Relaxed structures from a DFT study of randomly placed Zn atoms on Ta sites in Ta (Im-3m); 12.0 per 100 lattice sites

They can include metastable forms, forms that only their symmetry keeps from distorting, and reference structures, such as a clean host or a free molecule. Many lattices were held, and may come from another functional. Learned potentials proposed many of the starting structures, and made any amorphous part.

A periodic cell (176 Ta and 24 Zn atoms), relaxed in PBEsol with the lattice free:
200
Lattice="-3.2193 -6.4677 -13.0927 3.2268 -12.9533 6.5531 -14.5427 -1.6197 4.9246" pbc="T T T"
Ta -4.8 -8.057 -11.462
Ta -6.446 -9.698 -9.833
Ta -3.206 -9.704 -9.841
Ta -3.236 -6.489 -9.807
Ta -6.435 -6.445 -9.84
Ta -4.836 -11.358 -8.194
Ta -1.595 -11.381 -8.22
Ta -8.058 -11.329 -8.18
Ta -14.59 -8.052 -8.188
Ta -11.377 -8.099 -8.223
Ta -8.092 -8.092 -8.208
Ta -4.818 -4.818 -8.172
Zn -1.434 -14.577 -8.14
Ta -4.826 -8.084 -8.144
Zn -1.599 -8.079 -8.147
Ta -3.171 -16.135 -6.568
Ta -3.197 -12.993 -6.59
Ta -9.717 -12.937 -6.598
Zn -9.749 -9.734 -6.618
Ta -9.704 -6.489 -6.56
Ta -6.453 -6.478 -6.563
Ta -6.494 -16.181 -6.524
Ta -6.467 -12.946 -6.506
Ta -3.163 -9.789 -6.54
Ta -16.137 -9.677 -6.526
Ta -12.907 -9.746 -6.544
Ta -6.429 -9.731 -6.539
Ta -12.971 -6.473 -6.532
Ta -3.21 -6.493 -6.525
Zn -12.886 -12.921 -6.409
Ta -8.178 -17.737 -4.951
Ta -1.502 -14.537 -4.953
Ta -1.548 -8.169 -4.957
Ta -4.904 -17.79 -4.918
Ta -1.576 -17.752 -4.906
Ta -14.499 -14.588 -4.918
Ta -11.218 -14.574 -4.885
Ta -8.153 -14.592 -4.914
Ta -4.826 -14.567 -4.908
Ta -1.515 -11.389 -4.927
Ta -14.534 -11.3 -4.884
Ta -11.259 -11.336 -4.895
Ta -8.091 -11.34 -4.911
Ta -4.807 -11.348 -4.887
Ta -14.481 -8.156 -4.877
Ta -11.329 -8.112 -4.899
Ta -8.075 -8.079 -4.916
Ta -4.835 -8.145 -4.94
Ta -8.054 -4.879 -4.917
Ta -1.607 -4.877 -4.886
Ta -4.855 -4.828 -4.897
Zn -3.225 -6.557 -3.398
Ta -9.754 -19.395 -3.293
Ta -6.507 -19.408 -3.265
Ta -12.849 -16.237 -3.324
Ta -6.48 -16.179 -3.281
Ta -3.202 -16.162 -3.293
Ta -3.154 -12.959 -3.293
Ta -12.914 -12.949 -3.288
Ta -12.913 -9.744 -3.255
Ta -6.435 -9.716 -3.259
Ta -3.16 -9.72 -3.273
Ta -16.172 -6.453 -3.259
Ta -12.924 -6.48 -3.283
Ta -9.698 -6.469 -3.282
Ta -6.429 -6.499 -3.275
Ta -6.427 -3.26 -3.253
Ta -0.018 -16.136 -3.244
Ta -9.697 -12.964 -3.239
Ta -6.445 -12.955 -3.247
Zn 0 -12.978 -3.237
Ta -9.674 -9.706 -3.243
Ta -3.186 -3.221 -3.223
Zn -9.714 -16.203 -3.123
Zn -14.487 -14.611 -1.771
Ta -14.553 -11.425 -1.692
Ta -11.343 -11.352 -1.67
Zn -14.574 -8.112 -1.684
Ta -11.289 -8.078 -1.661
Ta -14.439 -20.921 -1.599
Ta -14.415 -17.91 -1.628
Ta -11.418 -17.863 -1.605
Ta -8.11 -17.839 -1.595
Ta -4.867 -17.816 -1.633
Ta -11.372 -14.565 -1.609
Ta -4.817 -14.556 -1.596
Ta -8.06 -14.544 -1.568
Ta -1.576 -14.516 -1.571
Ta -8.083 -11.348 -1.618
Ta -4.775 -11.304 -1.616
Ta -1.528 -11.308 -1.594
Ta -8.038 -8.079 -1.601
Ta -4.798 -8.063 -1.612
Ta -1.644 -8.101 -1.598
Ta -1.642 -5.039 -1.617
Ta -14.564 -4.879 -1.629
Ta -11.325 -4.887 -1.623
Ta -8.03 -4.851 -1.596
Ta -4.768 -4.926 -1.631
Zn -1.553 -1.53 -1.598
Zn -13.017 -9.686 -0.2
Ta -12.965 -16.152 0.009
Ta -9.76 -16.184 0.024
Ta -6.478 -16.177 0.017
Ta -3.235 -16.171 0.018
Ta -12.993 -12.99 0.022
Ta -9.759 -12.932 0.034
Ta -6.461 -12.929 0.034
Ta -3.177 -12.939 0.041
Ta -9.719 -9.71 0.027
Ta -6.457 -9.709 0.015
Ta -3.199 -9.726 0.043
Ta -12.965 -6.515 0
Ta -9.746 -6.495 0.017
Ta -6.43 -6.49 0.049
Ta -9.699 -3.255 -0.009
Ta -6.429 -3.243 -0.007
Ta -3.184 -3.221 -0.011
Ta 0.019 -3.234 0.003
Ta 0 -16.189 0.054
Ta 0.001 -9.702 0.088
Zn -3.256 -6.519 0.145
Ta 0.044 -6.47 0.094
Zn -12.894 -19.455 0.196
Zn -0.02 -12.923 0.153
Ta -8.114 -17.822 1.616
Ta -11.431 -11.274 1.647
Ta -11.448 -8.228 1.609
Ta -1.632 -4.853 1.64
Ta -11.395 -4.826 1.576
Ta -4.851 -4.785 1.634
Ta -8.09 -1.652 1.646
Ta -4.862 -1.613 1.631
Ta -11.322 -17.783 1.688
Ta -8.086 -14.566 1.661
Ta -4.811 -14.551 1.672
Ta -1.623 -14.587 1.714
Ta 1.621 -14.586 1.665
Ta -11.366 -14.528 1.661
Ta -8.118 -11.311 1.698
Ta -4.863 -11.332 1.691
Ta -1.612 -11.294 1.731
Ta 1.601 -11.285 1.691
Ta -14.47 -11.216 1.666
Ta -14.494 -8.166 1.663
Ta -4.857 -8.169 1.669
Ta -8.103 -8.059 1.672
Ta -1.593 -8.13 1.698
Ta -14.577 -4.922 1.684
Ta -8.076 -4.868 1.658
Zn -9.894 -6.473 3.072
Zn -6.378 -6.462 3.241
Ta -3.262 -6.443 3.229
Ta -9.746 -16.192 3.296
Zn -6.453 -16.226 3.278
Ta -12.973 -16.132 3.343
Ta -12.973 -12.975 3.334
Ta -6.467 -12.978 3.314
Ta -9.768 -12.941 3.272
Zn -3.245 -12.926 3.343
Ta 0.022 -12.887 3.328
Ta -9.75 -9.684 3.287
Ta -6.491 -9.66 3.337
Ta -3.28 -9.722 3.314
Ta -12.949 -6.513 3.283
Ta 0.032 -6.495 3.338
Ta -9.733 -3.265 3.263
Ta -6.501 -3.264 3.294
Ta -12.958 -3.228 3.268
Ta 0.026 -9.665 3.354
Zn -12.853 -9.731 3.499
Ta -8.222 -7.916 4.792
Ta -8.206 -4.982 4.819
Ta -8.08 -14.583 4.891
Ta -4.837 -14.597 4.915
Ta -1.602 -14.587 4.933
Ta -8.041 -11.329 4.91
Ta 1.678 -11.276 4.895
Zn -1.718 -8.079 4.916
Ta -11.238 -7.979 4.947
Ta -4.806 -8.037 4.882
Ta -11.308 -4.873 4.927
Ta -11.323 -14.513 4.971
Zn -11.29 -11.341 4.978
Ta -4.919 -11.343 4.992
Ta -1.628 -11.305 4.953
Zn -6.526 -9.512 6.351
Ta -9.621 -9.629 6.529
Ta -9.745 -16.186 6.55
Zn -6.479 -13.058 6.554
Ta -9.618 -12.954 6.559
Ta -3.257 -12.94 6.554
Ta 0.043 -12.873 6.576
Ta -12.901 -9.692 6.566
Ta -12.911 -6.48 6.577
Ta -11.214 -11.296 8.139
Ta -7.937 -11.222 8.059
Ta -8.079 -14.636 8.178
Ta -11.301 -14.525 8.188
Zn -9.604 -12.91 9.653

A periodic cell (176 Ta and 24 Zn atoms), relaxed in PBEsol with the lattice free:
200
Lattice="-0.0073 -6.4595 -12.9965 -13.0372 -6.4601 3.2421 -6.5366 12.9426 -6.5135" pbc="T T T"
Zn -8.151 4.87 -17.878
Ta -9.79 0.037 -16.261
Ta -16.297 0.066 -16.281
Ta -9.82 3.238 -16.302
Ta -6.554 0.009 -16.244
Ta -13.075 3.27 -16.25
Ta -6.531 3.264 -16.238
Ta -6.534 6.472 -16.249
Ta -11.436 1.618 -14.655
Ta -11.428 4.896 -14.673
Ta -17.923 -1.579 -14.643
Ta -14.647 -1.58 -14.648
Ta -11.415 -1.589 -14.618
Ta -8.17 -1.636 -14.586
Ta -4.912 -1.64 -14.612
Ta -17.952 1.593 -14.598
Ta -14.648 1.625 -14.59
Ta -8.152 1.644 -14.644
Ta -4.897 1.611 -14.613
Ta -8.163 4.853 -14.63
Ta -3.236 -6.468 -12.989
Ta -13.046 -3.256 -12.975
Ta -9.784 -3.285 -12.978
Ta -6.535 -3.293 -12.984
Zn -16.291 -3.222 -13.03
Ta -3.279 -3.243 -12.956
Ta -16.308 0.004 -12.988
Ta -13.041 0.011 -13.001
Ta -9.802 -0.028 -13.017
Ta -6.529 -0.031 -13.003
Ta -3.3 -0.011 -12.99
Ta -6.489 3.229 -13.017
Ta -16.308 3.273 -12.996
Ta -13.035 3.29 -12.968
Zn -9.805 3.259 -13.01
Ta -9.754 6.457 -13.007
Zn -6.535 6.481 -13.019
Ta -14.679 -8.076 -11.389
Ta -11.353 -8.108 -11.37
Ta -8.218 -8.088 -11.381
Ta -4.956 -8.061 -11.379
Ta -14.694 -4.863 -11.378
Ta -11.448 -4.935 -11.389
Ta -4.887 -4.852 -11.404
Ta -4.912 -1.659 -11.372
Ta -17.919 -1.621 -11.362
Ta -14.671 -1.603 -11.358
Ta -11.479 -1.612 -11.369
Ta -17.935 1.625 -11.403
Ta -14.668 1.635 -11.377
Ta -11.396 1.624 -11.391
Ta -8.163 1.579 -11.405
Ta -4.916 1.585 -11.355
Ta -8.137 4.838 -11.37
Ta -11.401 4.901 -11.358
Ta -4.906 4.857 -11.359
Ta -8.17 8.111 -11.418
Ta -1.647 -4.854 -11.339
Ta -8.15 -4.828 -11.286
Ta -8.148 -1.713 -11.338
Ta -1.654 -1.598 -11.323
Ta -14.665 4.908 -11.344
Ta -13.05 -6.503 -9.751
Ta -9.78 -6.457 -9.754
Ta -6.524 -6.421 -9.751
Ta -3.276 -6.445 -9.767
Zn -9.923 -3.25 -9.772
Ta -6.547 -0.054 -9.773
Ta -16.299 0.037 -9.763
Ta -9.795 -0.021 -9.76
Ta -16.333 3.223 -9.764
Ta -9.75 3.244 -9.771
Ta -6.511 3.204 -9.785
Ta -9.75 6.498 -9.814
Ta -6.515 9.741 -9.777
Ta -13.056 -9.699 -9.721
Ta -13.17 -3.244 -9.703
Ta -3.313 -3.158 -9.652
Ta -3.339 -0.109 -9.651
Ta -13.025 0.069 -9.747
Ta -19.562 3.234 -9.741
Ta -13.035 3.296 -9.699
Ta -13.039 6.496 -9.744
Ta -6.536 6.476 -9.731
Zn -9.739 -9.702 -9.624
Zn -6.365 -3.279 -9.631
Ta -16.26 -3.219 -9.642
Ta -8.184 -1.686 -8.207
Ta -8.169 1.581 -8.156
Zn -14.79 4.905 -8.17
Zn -11.285 4.918 -8.175
Ta -8.193 8.115 -8.161
Ta -11.422 -8.064 -8.098
Ta -8.11 -7.996 -8.113
Zn -14.711 -5.013 -8.082
Ta -11.456 -4.877 -8.144
Zn -4.873 -4.909 -8.087
Ta -8.153 -4.788 -8.117
Ta -1.663 -4.845 -8.135
Ta -11.454 -1.588 -8.119
Zn -1.524 -1.625 -8.104
Zn -14.662 -1.462 -8.092
Ta -17.93 1.639 -8.118
Ta -4.926 1.588 -8.124
Ta -14.685 1.669 -8.133
Ta -11.387 1.686 -8.144
Ta -8.167 4.826 -8.142
Ta -4.899 4.833 -8.129
Ta -17.922 4.907 -8.147
Ta -11.419 8.092 -8.117
Ta -4.934 8.1 -8.11
Zn -5.091 -1.531 -8.044
Ta -16.258 -3.25 -6.553
Ta -13.103 -3.227 -6.577
Ta -3.325 -3.133 -6.556
Ta -3.239 -0.035 -6.582
Ta -13.034 3.329 -6.579
Ta -13.039 6.445 -6.597
Ta -13.046 -9.724 -6.501
Ta -13.027 -6.491 -6.498
Ta -9.796 -6.435 -6.481
Ta -9.813 -3.208 -6.547
Ta -6.536 -3.231 -6.524
Ta -9.819 0.018 -6.513
Zn -6.628 -0.046 -6.506
Ta -16.336 0.062 -6.481
Ta -13.035 0.127 -6.483
Ta -6.569 3.198 -6.489
Ta -3.293 3.191 -6.544
Ta -16.3 3.27 -6.502
Ta -9.786 3.253 -6.486
Zn -9.819 6.441 -6.488
Ta -6.568 6.475 -6.492
Ta -16.315 6.574 -6.538
Ta -9.818 9.733 -6.531
Ta -6.539 9.719 -6.508
Ta -6.531 -6.419 -6.44
Ta -11.446 -4.814 -4.962
Ta -14.684 8.168 -4.955
Ta -11.4 -8.079 -4.871
Ta -14.689 -4.877 -4.934
Ta -8.158 -4.76 -4.882
Ta -4.857 -4.835 -4.937
Zn -8.162 -1.666 -4.861
Ta -14.681 -1.583 -4.92
Ta -11.433 -1.589 -4.949
Ta -4.908 -1.572 -4.928
Ta -1.643 -1.606 -4.907
Ta -8.169 1.63 -4.885
Ta -4.906 1.551 -4.874
Ta -14.679 1.683 -4.878
Ta -11.385 1.669 -4.882
Ta -8.163 4.832 -4.877
Ta -4.925 4.849 -4.897
Ta -17.94 4.936 -4.891
Ta -14.665 4.947 -4.919
Zn -11.405 4.884 -4.856
Ta -11.47 8.123 -4.906
Ta -4.921 8.083 -4.89
Ta -8.15 8.082 -4.849
Zn -9.871 -3.18 -3.357
Ta -13.001 -6.398 -3.273
Ta -9.806 -6.393 -3.284
Ta -13.056 -3.215 -3.331
Zn -6.413 -3.208 -3.312
Ta -3.291 -3.238 -3.287
Ta -16.293 0.015 -3.278
Ta -13.013 0.015 -3.294
Ta -9.764 0.03 -3.289
Ta -6.545 -0.016 -3.275
Ta -3.27 0.005 -3.274
Ta -3.254 3.222 -3.262
Ta -16.309 3.264 -3.276
Ta -13.072 3.251 -3.253
Ta -3.268 6.44 -3.255
Ta -13.059 6.525 -3.305
Ta -9.78 3.237 -3.242
Zn -6.529 3.204 -3.245
Ta -8.158 -1.653 -1.765
Ta -11.391 -4.783 -1.667
Ta -8.144 -4.744 -1.711
Zn -11.341 -1.666 -1.708
Ta -14.664 1.6 -1.651
Ta -14.652 -4.831 -1.644
Ta -14.697 -1.624 -1.65
Ta -4.923 -1.566 -1.641
Ta -1.652 -1.617 -1.636
Ta -8.159 1.541 -1.614
Ta -11.401 1.6 -1.604
Ta -4.899 1.599 -1.62
Ta -1.626 1.618 -1.618
Zn -9.788 -3.168 -0.089
Ta -6.561 -3.196 -0.068
Ta -13.026 -6.414 -0.017
Ta -13.011 -3.211 -0.034
Ta -9.769 -0.058 -0.028
Ta -13.048 -0.037 -0.02
Zn -6.601 -0.02 0.007
Ta -11.37 -4.751 1.613
Ta -13.015 -6.437 3.23

A periodic cell (176 Ta and 24 Zn atoms), relaxed in PBEsol with the lattice free:
200
Lattice="-0.0021 -6.4988 12.9917 -0.0082 -13.0126 -6.5033 16.2219 0.0092 0.0021" pbc="T T T"
Ta 1.586 -11.418 -4.911
Ta 4.778 -11.387 -4.912
Zn 8.108 -11.384 -4.852
Ta 11.42 -11.388 -4.864
Ta 14.661 -11.384 -4.923
Ta 3.19 -13.012 -3.267
Ta 6.481 -13.026 -3.257
Ta 12.982 -12.994 -3.261
Ta 3.223 -9.752 -3.285
Ta 9.754 -9.763 -3.285
Ta 9.724 -13.014 -3.228
Zn 16.204 -13 -3.21
Ta 6.472 -9.78 -3.243
Ta 12.984 -9.763 -3.244
Ta 16.193 -9.747 -3.243
Ta 3.221 -6.519 -3.243
Ta 4.824 -11.368 -1.656
Ta 11.35 -8.129 -1.659
Ta 8.096 -4.853 -1.651
Ta 11.339 -4.857 -1.668
Ta 11.339 -14.672 -1.594
Ta 14.572 -14.651 -1.575
Ta 1.58 -14.626 -1.593
Ta 4.825 -14.635 -1.628
Ta 8.102 -14.633 -1.629
Ta 1.613 -11.367 -1.623
Ta 8.11 -11.391 -1.619
Ta 11.368 -11.407 -1.625
Ta 14.583 -11.364 -1.584
Ta 1.596 -8.144 -1.641
Ta 4.855 -8.123 -1.613
Ta 8.116 -8.139 -1.637
Ta 14.579 -8.14 -1.611
Ta 1.623 -4.881 -1.636
Ta 4.856 -4.867 -1.615
Ta 14.603 -4.876 -1.633
Ta 3.26 -16.261 0.042
Ta 6.466 -16.254 -0.006
Ta 16.198 -16.264 0.046
Ta 3.232 -12.986 0.005
Ta 6.445 -12.994 -0.02
Ta 9.74 -13.033 -0.013
Ta 12.937 -13.027 0.016
Ta 6.479 -9.775 0.002
Ta 9.753 -9.788 -0.005
Ta 16.211 -9.747 0.04
Ta 3.21 -6.493 0.018
Ta 6.504 -6.503 0.009
Ta 9.762 -6.498 0.004
Ta 12.963 -6.504 -0.025
Ta 16.186 -6.476 0.039
Ta 0.004 -3.251 -0.03
Ta 12.993 -3.263 -0.018
Ta 3.237 -3.233 -0.029
Ta 6.467 -3.208 -0.007
Ta 9.734 -3.187 -0.039
Ta 16.195 -12.996 0.053
Ta 3.219 -9.742 0.052
Ta 12.962 -9.749 0.065
Ta 14.53 -14.644 1.548
Ta 1.6 -14.632 1.65
Ta 4.884 -14.605 1.637
Zn 8.061 -14.626 1.568
Ta 11.394 -8.165 1.646
Ta 4.87 -8.128 1.644
Ta 8.133 -8.124 1.639
Ta 8.128 -4.868 1.604
Ta 11.342 -4.876 1.611
Ta 1.6 -4.838 1.633
Ta 4.877 -4.848 1.612
Ta 14.577 -4.831 1.625
Ta 1.614 -1.628 1.6
Ta 4.816 -1.595 1.577
Ta 8.11 -1.598 1.588
Ta 11.386 -1.595 1.609
Ta 14.634 -1.6 1.628
Ta 11.329 -14.645 1.673
Ta 14.635 -11.483 1.656
Ta 1.598 -11.39 1.661
Ta 4.848 -11.39 1.656
Ta 8.104 -11.411 1.668
Ta 11.37 -11.416 1.673
Ta 1.581 -8.108 1.679
Zn 14.581 -8.099 1.688
Zn 6.559 -16.163 3.246
Zn 16.13 -16.164 3.223
Ta 3.246 -6.46 3.238
Ta 9.753 -6.522 3.215
Zn 12.993 -6.5 3.225
Ta 16.213 -6.459 3.24
Ta 6.498 -3.224 3.246
Ta 3.254 -16.199 3.254
Ta 9.72 -16.168 3.265
Ta 12.987 -16.201 3.286
Ta -0.003 -13.075 3.256
Zn 13.037 -13.098 3.325
Ta 3.276 -13.04 3.262
Ta 6.483 -13.025 3.295
Ta 9.67 -13.004 3.276
Ta 0.027 -9.758 3.336
Ta 3.182 -9.755 3.308
Ta 6.476 -9.758 3.253
Ta 9.782 -9.813 3.253
Ta 13.046 -9.827 3.258
Ta 6.478 -6.496 3.262
Ta 12.961 -3.256 3.256
Ta 16.187 -3.254 3.252
Ta 3.223 -3.233 3.254
Ta 9.746 -3.248 3.259
Zn 1.515 -17.751 4.742
Ta 14.626 -17.9 4.808
Ta 8.147 -17.821 4.834
Ta 11.37 -17.833 4.826
Zn 1.641 -11.505 4.833
Zn 11.405 -8.122 4.803
Ta 14.614 -8.122 4.819
Ta 11.36 -4.88 4.835
Ta 4.877 -17.87 4.858
Zn 14.634 -14.655 4.918
Ta 1.609 -14.643 4.872
Ta 4.835 -14.632 4.876
Ta 11.303 -14.646 4.857
Ta 11.351 -11.454 4.879
Ta 4.847 -11.38 4.909
Ta 8.097 -11.388 4.888
Ta 14.639 -11.408 4.887
Ta 4.829 -8.121 4.904
Ta 8.131 -8.14 4.869
Zn 1.615 -8.01 4.882
Ta 4.852 -4.874 4.895
Ta 8.143 -4.879 4.895
Ta 14.58 -4.875 4.912
Ta 1.59 -4.844 4.912
Zn 8.101 -14.645 4.967
Ta 3.218 -16.282 6.446
Zn 13.039 -16.232 6.42
Ta 3.188 -9.777 6.449
Ta 13.044 -9.758 6.422
Ta 6.512 -19.455 6.461
Ta 9.773 -19.467 6.497
Ta 0.026 -16.257 6.519
Ta 6.429 -16.259 6.525
Ta 9.736 -16.322 6.481
Ta 0.04 -13.024 6.488
Ta 6.45 -13.025 6.513
Zn 9.675 -13.024 6.508
Ta 12.995 -13.011 6.473
Zn 3.156 -12.929 6.529
Ta 0.082 -9.761 6.473
Ta 6.427 -9.761 6.499
Ta 9.716 -9.713 6.489
Ta 12.977 -6.552 6.475
Ta 6.523 -6.469 6.511
Ta 16.175 -6.481 6.527
Ta 9.797 -6.449 6.452
Ta 9.7 -3.3 6.521
Zn 12.892 -3.298 6.534
Ta 3.235 -6.498 6.562
Ta 11.361 -14.637 8.049
Ta 1.593 -14.65 8.092
Ta 8.072 -14.661 8.107
Ta 4.847 -14.623 8.119
Ta 14.599 -14.626 8.106
Ta 4.852 -11.366 8.132
Ta 8.044 -11.357 8.105
Ta 11.337 -11.378 8.064
Ta 14.61 -11.408 8.079
Ta 1.642 -8.13 8.141
Ta 4.863 -8.11 8.14
Ta 8.123 -8.108 8.089
Ta 11.379 -8.133 8.076
Ta 14.613 -8.124 8.077
Ta 8.13 -4.851 8.128
Ta 14.561 -4.849 8.136
Zn 1.663 -11.354 8.184
Ta 1.632 -4.876 8.161
Ta 4.892 -4.85 8.154
Zn 11.37 -4.847 8.163
Ta 0.005 -12.99 9.742
Ta 6.442 -13.009 9.717
Ta 9.7 -13.035 9.705
Ta 12.978 -13.01 9.704
Ta 16.163 -9.774 9.702
Ta 6.467 -9.731 9.742
Ta 9.758 -9.746 9.683
Ta 13.001 -9.731 9.7
Ta 0.014 -6.561 9.707
Zn 9.776 -6.48 9.709
Ta 13.015 -6.486 9.711
Ta 6.511 -6.449 9.745
Zn 3.26 -9.746 9.769
Ta 3.192 -6.458 9.761
Zn 1.641 -8.236 11.281
Ta 4.897 -8.061 11.349
Ta 8.104 -8.082 11.343
Ta 11.379 -8.092 11.349
Ta 14.602 -8.111 11.361
Zn 3.125 -6.504 12.844
Ta 0.033 -6.471 12.874
Ta 13.02 -6.474 12.956
